First-principles data

We ran GGA-PBEsol on Ga3AsSb2 [P3m1] and found that its lowest optical phonon at the zone centre (negative if imaginary) is 40.24 cm⁻¹, its mean lattice thermal conductivity at 300 K is 18.36 W/(m K), its lattice thermal conductivity across the c axis at 300 K is 18.79 W/(m K), its lattice thermal conductivity along the c axis at 300 K is 17.52 W/(m K) and its mean lattice thermal conductivity at 300 K with a single isotope of each element is 18.70 W/(m K).
When spinel titanium(IV) sulfide ([110]–[001] shear strain: +2.25%) is calculated with GGA-PBEsol, the lowest optical phonon at the zone centre (negative if imaginary) is 69.18 cm⁻¹.
We ran r2SCAN meta-GGA on CsLiTiF₆ [P312, #149] and found that its lowest optical phonon at the zone centre (negative if imaginary) is 50.09 cm⁻¹, its mean electronic relative permittivity is 2.105, its long-wavelength refractive index (mean over directions) is 1.451 and its birefringence (extraordinary less ordinary index) is 0.003.
We ran BLYP on ordered LiMg₀.₅Zn₀.₅Bi [P-4m2, #115] (at the lattice parameters of Li₂MgZnSb₂) and found that its lowest optical phonon at the zone centre (negative if imaginary) is 33.11 cm⁻¹.
When ordered CdS₀.₈Se₀.₂ [Cm, #8] is calculated with SevenNet-0 (machine-learned potential), the lowest optical phonon at the zone centre (negative if imaginary) is 38.29 cm⁻¹.
When ScGaSb₂S₆ [Pm, #6] is calculated with r2SCAN meta-GGA (remark: doubtful: it relaxed to a cell whose proportions differ from the given one's by over 8%), the lowest optical phonon at the zone centre (negative if imaginary) is 43.71 cm⁻¹, the mean electronic relative permittivity is 6.926 and the long-wavelength refractive index (mean over directions) is 2.632.
We ran HSE12s on Mg₅Y [Cmmm, #65] ([001]–[100] shear strain: +2.4%) and found that its lowest optical phonon at the zone centre (negative if imaginary) is 137.3 cm⁻¹.
We ran MACE-MPA-0 (machine-learned potential) on Hf₃V₃C₅N [P4/mmm, #123] and found that its lowest optical phonon at the zone centre (negative if imaginary) is 73.34 cm⁻¹.
When HfRu₂P₂ [I4/mmm, #139] is calculated with GGA-PBEsol, the lowest optical phonon at the zone centre (negative if imaginary) is 79.24 cm⁻¹.
When Ba₆Se₃TeS₂ [C2/m, #12] (-3% isotropic strain within the (001) plane) is calculated with r2SCAN+D4, the lowest optical phonon at the zone centre (negative if imaginary) is 49.36 cm⁻¹, the mean electronic relative permittivity is 4.901 and the long-wavelength refractive index (mean over directions) is 2.214.
When Pt₄Cu [I4/mmm, #139] is calculated with MACE-MPA-0 (machine-learned potential), the lowest optical phonon at the zone centre (negative if imaginary) is 59.91 cm⁻¹.
We ran HSE06 hybrid DFT on Y2CuAgC [P4/mmm] and found that its lowest optical phonon at the zone centre (negative if imaginary) is 65.92 cm⁻¹.
When Ag₂CdGeSeTe₃ [Cm, #8] (uniaxial [100] strain of +2%) is calculated with MACE-MPA-0 (machine-learned potential), the lowest optical phonon at the zone centre (negative if imaginary) is 31.50 cm⁻¹.
We ran GGA-PBEsol on Al₄N₃P [P3m1, #156] (at the lattice parameters of Ga₄N₃P) and found that its lowest optical phonon at the zone centre (negative if imaginary) is 105.6 cm⁻¹.
We ran r2SCAN meta-GGA on MoPd₄ [R-3m, #166] (biaxially strained by +1.5% in the (0001) plane, cell otherwise fixed) and found that its lowest optical phonon at the zone centre (negative if imaginary) is 52.41 cm⁻¹.
We ran rVV10 on Ta₂CTe₂ [R-3m, #166] and found that its lowest optical phonon at the zone centre (negative if imaginary) is 74.23 cm⁻¹.